Computed values

Task: estimate the optB88-vdW//rev-vdW-DF2 result for *Mo(CO)₂ → *Mo(CO) + *CO on the Si-terminated (112) facet of tetragonal-phase MoSi₂ (remark: the same calculation in rev-vdW-DF2 missed its lab check).
Answer: intrinsic activation energy of the surface step, from the adsorbed reactant 1.56 eV

Task: estimate the optB88-vdW//rev-vdW-DF2 result for CHCH₂CCCH* dissociation into CH₂CCCH* and CH* on Rh(211) (remark: the same calculation in rev-vdW-DF2 missed its lab check).
Answer: intrinsic activation energy of the surface step, from the adsorbed reactant 0.81 eV

Q: What does rev-vdW-DF2 give for the reaction BHCl* → BH* + Cl* on Ir(111) (remark: this method missed its lab check)?
A: The intrinsic activation energy of the surface step, from the adsorbed reactant is 0.10 eV.

Q: What does rev-vdW-DF2 give for I atom transfer from adsorbed SiF₂I to the Si-terminated NbSi₂(101̄2) surface, leaving SiF₂* (remark: this method missed its lab check)?
A: The intrinsic activation energy of the surface step, from the adsorbed reactant is 0.13 eV.

Task: estimate the r2SCAN+rVV10//rev-vdW-DF2 result for the dissociation of adsorbed C2 into 2 C adatoms on Mo(321) (remark: the same calculation in rev-vdW-DF2 missed its lab check).
Answer: intrinsic activation energy of the surface step, from the adsorbed reactant 1.74 eV

Q: What does RPBE//rev-vdW-DF2 give for scission of surface-bound CH₂C(C)CH₂ into surface-bound CH₂CC and CH₂ on the Al termination of θ-CuAl₂(001) (remark: the surface itself rearranges)?
A: The intrinsic activation energy of the surface step, from the adsorbed reactant is 1.67 eV.

Q: What does r2SCAN+rVV10//rev-vdW-DF2 give for detachment of OH from surface-bound Ru(OH), with both OH and Ru staying adsorbed, on Ru(101̄1) (remark: the same calculation in rev-vdW-DF2 missed its lab check)?
A: The intrinsic activation energy of the surface step, from the adsorbed reactant is 0.74 eV.

Task: estimate the optB88-vdW//rev-vdW-DF2 result for the loss of SiH₂ from cyclo[C(CH₂CH₃)(SiH₂)CHCHCHCH](a) to give EtCp(a) + SiH₂(a) on NiSi (Ni/Si-terminated (111) surface) (remark: the same calculation in rev-vdW-DF2 missed its lab check; a lower path, on which other bonds change too, may exist).
Answer: intrinsic activation energy of the surface step, from the adsorbed reactant 0.85 eV

Q: What does rev-vdW-DF2 give for the reaction Al(N(CH3)2)(EtCp)* → Al(N(CH3)2)* + (EtCp)* on Al/Ir-terminated IrAl(110) (remark: this method missed its lab check)?
A: The intrinsic activation energy of the surface step, from the adsorbed reactant is 0.41 eV.

Task: estimate the RPBE//rev-vdW-DF2 result for the reaction Al(N(CH3)2)2* → Al(N(CH3)2)* + N(CH3)2* on Al-terminated γ-TiAl(110).
Answer: intrinsic activation energy of the surface step, from the adsorbed reactant 0.98 eV

Task: estimate the rev-vdW-DF2 result for the reaction SiBr2Cl2* → SiBr2Cl* + Cl* on Si-terminated C54-TiSi2(111) (remark: this method missed its lab check).
Answer: intrinsic activation energy of the surface step, from the adsorbed reactant 0.52 eV and transition-state level on the energy profile, with the gas-phase reactant as zero 0.07 eV

Task: estimate the RPBE//rev-vdW-DF2 result for N atom transfer from adsorbed CH₃N to the Si-terminated TaSi₂(101̄2) surface, leaving CH₃* (remark: the surface itself rearranges).
Answer: intrinsic activation energy of the surface step, from the adsorbed reactant 1.76 eV

Q: What does r2SCAN+rVV10//rev-vdW-DF2 give for dissociation of adsorbed CH₃CH₂CH₃ into adsorbed CH₃CH₂CH₂ and an adsorbed H atom on Si-terminated PtSi(011) (axes b < a < c) (remark: the same calculation in rev-vdW-DF2 missed its lab check)?
A: The intrinsic activation energy of the surface step, from the adsorbed reactant is 1.10 eV and the transition-state level on the energy profile, with the gas-phase reactant as zero is 0.75 eV.

Task: estimate the r2SCAN+rVV10//rev-vdW-DF2 result for Mo(OH)Cl* → Mo(OH)* + Cl* on the Mo/N-terminated β-Mo₂N(001) surface (remark: the same calculation in rev-vdW-DF2 missed its lab check).
Answer: intrinsic activation energy of the surface step, from the adsorbed reactant 0.78 eV

Q: What does r2SCAN+rVV10//rev-vdW-DF2 give for the reaction OC(O)C(O)CC(O)O* → CC(O)C(O)O* + CO2* on Cu(111) (remark: the same calculation in rev-vdW-DF2 missed its lab check)?
A: The intrinsic activation energy of the surface step, from the adsorbed reactant is 0.86 eV.